When the reaction O-H* + Ru(tmm)(CO)3 → O-Ru(CO)3(tmm·H)* (Ru(tmm)(CO)3 = tricarbonyl(trimethylenemethane)ruthenium) at a full inhibitor layer of butylphosphonic acid (bound by BuPO3H2 + OH* → PC4H10O3* + H2O; 0.7 per nm²) on methylated a-SiO₂ (SiOCH model) with 2.8 Si-CH₃ and 1.4 OH per nm² (A = 1.45 nm² per cell) is calculated with rev-vdW-DF2//r2SCAN+rVV10 (remark: not checked against measurements; one patch of a glass that a learned potential made; the slab may have a lower form), the transition-state energy referenced to the reactants at infinite separation is 0.93 eV, the surface reaction barrier starting from the adsorbed state is 1.44 eV, the inhibitor-induced shift in transition-state energy (inhibited minus uninhibited surface, each at its best site) is 0.46 eV and the reaction energy with the products still adsorbed, referenced to the separated reactants is -0.02 eV.
When the reaction Si-O + H2O → Si-OH + H-O of one molecule with one Si-O bond in organosilicate glass (SiCOH) with two methyl groups to three Si (modelled as Si27C18O45H54) (at one 1.61 Å bond picked for a low transition state, with the attacked Si bonded to 4 O, and the leaving O to 2 Si at an angle of 133° to the bond) is calculated with rev-vdW-DF2 on r2SCAN+rVV10 geometries (remark: barely checked against measurements; the glass is a bond-switching model; probably about 0.2 eV too low, to judge by coupled cluster on molecules), the energy of the activated complex relative to the free gas and the bare glass is 0.91 eV and the transition-state energy above the molecule's lowest state beside the bond is 1.02 eV.
We ran r2SCAN+rVV10 on the reaction HfCl4 → HfCl4* (between the inhibitors) at a full inhibitor layer of trimethoxy(propyl)silane (bound by Si(nPr)(OMe)3 → SiC5H13O2* + CH2O* + ½ H2; 2.0 per nm²) on Mo(110) (clean surface) (A = 1.54 nm² per cell) (remark: not checked against measurements; the inhibitors move aside, over an unknown barrier; the top may be a constrained point on the way into the layer) and found that its transition-state energy referenced to the reactants at infinite separation is -0.05 eV and its surface reaction barrier starting from the adsorbed state is 0.44 eV.
We ran rev-vdW-DF2//r2SCAN+rVV10 on the reaction [C4H10O3P]H* + Hf(OtBu)4 → [C4H10O3P]Hf(OtBu)3* + tBuOH (Hf(OtBu)4 = tetrakis(tert-butoxo)hafnium) at a full inhibitor layer of butylphosphonic acid (bound by BuPO3H2 → PC4H10O3* + ½ H2; 5.4 per nm²) on bare W(110) (1.48 nm² cell) (remark: not checked against measurements; a lower path may exist; from a constrained structure, not a true saddle) and found that its transition-state energy referenced to the reactants at infinite separation is 5.89 eV and its surface reaction barrier starting from the adsorbed state is 6.62 eV.